Simulation summary

gas-phase ligand exchange NiH(tmeda)Cl + BH3 → NiH2(tmeda) + BH2Cl, tmeda: tetramethylethylenediamine by transition-state theory with Eckart tunneling on r2SCAN-D4//ωB97X-D3(BJ) (remark: not checked against measurements; in ωB97M-V at 300 °C it's limited by the products' separation, so only an upper bound; a ground state's spin is unsure; needs a change of spin, so may be far slower; overstated, as the saddle lies below the reactants; the pair may be trapped as a complex) -> log10(k∞/cm³ molecule⁻¹ s⁻¹) at 100 °C on the triplet surface -12.8, log10(k∞/cm³ molecule⁻¹ s⁻¹) at 200 °C on the triplet surface -12.2, log10(k∞/cm³ molecule⁻¹ s⁻¹) at 300 °C on the triplet surface -12.1, log10(k∞/cm³ molecule⁻¹ s⁻¹) at 400 °C on the triplet surface -12.0
I-covered InP(110) at a coverage of 2.7 I atoms/nm², starting from the clean surface, reaction I(g) → I(surface), 1.47 nm² surface cell by r2SCAN+rVV10 (remark: this method missed its lab check on metals; a rebuilt layer, which a real surface needn't reach) -> mean ΔE_rxn from zero up to this coverage -2.49 eV
4H-carborundum, Pt dopant on a Si site (Pt_Si), 4H polytype, charge 0, spin 1, on the hexagonal site of Si, about Cs symmetry, nucleus: C with 3 Si at 1.85 to 1.86 Å and 1 Pt at 2.06 Å, 2.06 Å from the atom with the most spin by r2SCAN on HSE06 geometries (remark: the ground state is unsure) -> spin-up minus spin-down electron count in the atom's Voronoi cell 0.263 electrons
adsorbate-free Re(0001) surface, ordered monolayer of the carboxylic acid C7H6O2 (R-COOH → RCOO* + ½ H2, R = phenyl), areal density 5.08 nm⁻², 2-molecule supercell by r2SCAN+rVV10 on rev-vdW-DF2 geometries (remark: not checked against measurements) -> ΔE_rxn per molecule (vs uncoated surface + gas, negative if favourable) -2.05 eV, work function of the surface without the monolayer 5.17 eV
amorphous-phase In2O3, one He atom, at one cell's bottleneck, in a ring of 4 In and 4 O atoms, centred 1.68 Å from the nearest atom of the undisturbed glass, closest contact He to O 2.03 Å by r2SCAN+rVV10 (remark: a learned potential made the glass; a lower path may be missing) -> jump distance 3.8 angstrom, maximum net displacement of a glass atom in the jump over the barrier 0.4 angstrom, activation energy for that single hop out of the shallower well (coarser computational settings) 0.79 eV, ΔE‡ for that one hop from the deeper to the shallower site (coarser settings) 1.34 eV
Nd/Al co-doped SrTiO3 perovskite (2 Nd replacing Sr and 2 Al replacing Ti per 8 f.u.), one SQS realization, zero-stress geometry, s.g. Cm by r2SCAN+rVV10 (remark: not checked against measurements) -> CN_eff(Sr) 10.9, maximum displacement of strontium atoms from their ideal sites 0.11 angstrom, average Ti–ligand bond length 1.947 angstrom, shortest Ti bond length 1.916 angstrom, CN_eff(Ti) 6, maximum displacement of titanium atoms from their ideal sites 0.03 angstrom
Al(Me-amd)I2* on Al-terminated NiAl(100), Me-amd: N,N'-dimethylacetamidinate by rev-vdW-DF2 (remark: this method missed its lab check on binding energies; a bond is so stretched that an adsorbate may be little more than its pieces) -> adsorption free energy in the harmonic approximation at 200 °C and 10 Pa -2.00 eV, adsorption free energy in the harmonic approximation at 300 °C and 10 Pa -1.65 eV, adsorption free energy in the harmonic approximation at 400 °C and 10 Pa -1.30 eV
ZnInGaO4 (space group R3m), Mn on Zn's site, ordered model, charge +3, 2 unpaired electrons by HSE06 hybrid DFT (remark: its small supercell probably lowers the symmetry) -> Mn–O distance to the 3 nearest O neighbors 1.70 angstrom, Mn–O stretching force constant for the 3 nearest O neighbors 21.2 eV/Å², d(Mn–O) for the 4th nearest O atom 1.78 angstrom, bond-stretching force constant k between Mn and its 4th closest O atom 11.2 eV/Å², d(Mn–O) for the 5th nearest O atom 2.31 angstrom, bond-stretching force constant k between Mn and its 5th closest O atom -3.5 eV/Å²